{"compound": "β-Si₃N₄(0001) at a coverage of 6.0 F nm⁻² plus 6.0 NH nm⁻²", "system": "ligand transfer F* + AlCl3 → Cl* + AlFCl2, which hands Cl to a top Si atom (originally bonded to 3 N and 1 F), surface unit cell of 1.50 nm²", "method": "ωB97M-V//r²SCAN+rVV10", "remark": "not checked against measurements", "adsorption energy before reaction (negative if bound) [eV]": -1.06, "reaction energy (from the separated reactants to the separated products) [eV]": 0.38, "reaction energy (from the separated reactants to the adsorbed products, before desorption) [eV]": -0.74, "desorption energy of the gaseous product [eV]": 1.11}
{"compound": "La substituting for Hf at the (101) twin boundary in monoclinic HfO2", "system": "substituting for Hf 3.4 Å from the boundary plane, charge -1, one solute atom per 0.82 nm²", "method": "r2SCAN", "remark": "not checked against measurements; no finite-size charge correction", "segregation energy from a substitutional site in bulk HfO2 (negative if bound) [eV]": -0.79}
{"compound": "stepped Si(001)-(2×1) (rebonded SB steps, otherwise clean)", "system": "reaction SiH2CH3* → SiH2* + CH3* (decomposition of an adsorbed fragment; the group's CH3 moves to a surface Si atom that is two bonds from its site, and its Si atom bonds to a surface Si atom that is bonded to its site) at two neighbouring rebonded atoms at a step's foot (Si-SiH2CH3 and Si-H), surface cell area 4.73 nm²", "method": "RPBE//r²SCAN+rVV10", "remark": "not checked against measurements; a bare dimer is flat rather than buckled in some state; its electronic state is in doubt; the steps were kept buckled, though a level form with spins is lower in some methods", "reaction energy [eV]": -0.54, "reaction energy (to the product, at the best site found) [eV]": -0.04}
{"compound": "normal-density amorphous SiO₂ generated by bond switching", "system": "one Cl2 molecule", "method": "r²SCAN on r²SCAN+rVV10 geometries", "remark": "not checked against measurements; the glass is a bond-switching model", "solution energy at the lowest site (from the free gas, negative if bound, median over 5 cells) [eV]": -0.08}
{"compound": "bare Rh(111)", "system": "Cl atom (in Cl2OW; bonded to W, and to Rh of the surface) of reacted WOCl4 (split into Cl2OW (on Rh) and 2 × Cl (on Rh)), coverage 1.01 per nm²", "method": "r²SCAN ΔSCF on r²SCAN+rVV10 geometries", "remark": "not checked against measurements; other products may be lower", "core-level Cl 2p3/2 binding-energy shift (relative to Cl bonded to W in gaseous WOCl4, after adding the adsorbate-free surface's work function) [eV]": -2.05, "initial-state part of the Cl 2p3/2 shift (relative to Cl bonded to W in gaseous WOCl4, after adding the adsorbate-free surface's work function) [eV]": 0.62, "final-state (screening) part of the Cl 2p3/2 shift (relative to Cl bonded to W in gaseous WOCl4, after adding the adsorbate-free surface's work function) [eV]": -2.67}
{"compound": "α-Al₂O₃ (0001) (hydroxylated, bridging OH: 15.3 nm⁻²)", "system": "Cl atom (bonded to Al; accepting an H bond from O; Cl-Al 2.19 Å; one of 3 alike) of intact adsorbed Al2Cl6, surface concentration Γ = 0.73 nm⁻²", "method": "r²SCAN ΔSCF on r²SCAN+rVV10 geometries", "remark": "not checked against measurements; partly dissociated, with a bond stretched by over 18%", "core-level Cl 2p3/2 binding-energy shift (relative to Cl bonded to Al in gaseous Al2Cl6) [eV]": -4.00, "initial-state part of the Cl 2p3/2 shift (relative to Cl bonded to Al in gaseous Al2Cl6) [eV]": -3.04, "final-state (screening) part of the Cl 2p3/2 shift (relative to Cl bonded to Al in gaseous Al2Cl6) [eV]": -0.96}
{"compound": "solution-phase oxidation by HO₂⁻ of the Si–Si linkage in SiH₂(SiH₃)–SiH₃ (a cluster mimicking silicon, with water as solvent)", "system": "2 more waters included explicitly, 1 mol dm⁻³ etchant, oxidation proceeds stepwise", "method": "PBE0-D3(BJ)/SMD//B3LYP-D4", "remark": "this method missed its lab check", "Gibbs energy barrier at 25 °C (largest rise from the reactants or any minimum reached first) [kJ/mol]": 51.3, "log10 of the Eyring rate per bond in s⁻¹ (25 °C, 1 mol/L of etchant)": 3.8}
{"compound": "amorphous gallium-zinc oxide (2:1 Ga:Zn)", "system": "Ga atom (bonded to 4 O at 1.82 to 1.87 Å), undefected host, quenched structure no. 3", "method": "LAK on r²SCAN geometries", "remark": "such values missed their lab check; a learned potential made the glass", "quadrupole coupling C_Q of ⁷¹Ga [MHz]": -11.3}